Computed values

## Ta4WMn(100) surface (P4/mmm), terminated by a half-occupied layer of Ta2Mn, with Ta2W beneath
r²SCAN results
change in distance of the outermost Ta atoms from the slab midplane on relaxation: -0.06 angstrom
change in distance of the outermost Mn atoms from the slab midplane on relaxation: -0.43 angstrom

## Na2Mg2NiH6 (Pnma)
r²SCAN results
energy above the ground-state hull: 0.0 meV per atom
E_coh: 2.51 eV/atom
density ρ: 2.09 g/cm^3

## AlN (aluminum nitride), S_N-Y_Al complex
HSE results
remark: at or just beyond a band edge in HSE06
E(0/−) - E_VBM: 5.61 eV
E_CBM - E(0/−): -0.01 eV

## Sr2Bi2Ti2OF2 (I4/mmm), point defect Va_Ti^0, Ti-rich limit
r²SCAN results
E_f: 2.04 eV

## La2InBi5(221) surface (Cmmm), LaBi-terminated, with InBi3 beneath
r²SCAN+rVV10 results
change in distance of the outermost La atoms from the slab midplane on relaxation: -0.25 angstrom
change in distance of the outermost Bi atoms from the slab midplane on relaxation: 0.10 angstrom

## NaZr2AsTe2 (R-3m), (0001) surface, ending in half a plane of Na over Te
r²SCAN+rVV10 results
change in distance of the outermost Na atoms from the slab midplane on relaxation: -0.33 angstrom

## Ba2PdO3(101) surface (Immm), Ba-terminated, with O beneath, from the bulk band edges
r²SCAN results
ionisation energy: 2.04 eV

## beta-V2O5 (P21/m), interstitial O
r²SCAN+rVV10 with HSE06 band edges results
E(2+/+) - E_VBM: 0.48 eV
E_CBM - E(2+/+): 2.41 eV
E(+/0) - E_VBM: 2.00 eV
E_CBM - E(+/0): 0.89 eV